DFT-PBEsol predicts that the intermetallic Sc2Mn3Co(0001) surface (space group P6_3/mmc, no. 194) (non-spin-polarized) has a surface energy of 2.5 J/m².
r²SCAN+rVV10 predicts that K3Mn5Al2TiO16 (space group P1, no. 1) has a volume of 13 Å³ per atom.
DFT-r2SCAN gives intermetallic Mg3VNiCu (space group F-43m, no. 216) a shear modulus of 49 GPa and a Young's modulus of 121 GPa.
DFT-PBEsol predicts that lithium calcium nickel nitride (LiCa2NiN2) (space group P4_2/mnm, no. 136) has a shear modulus of 42 GPa and a Young's modulus of 109 GPa.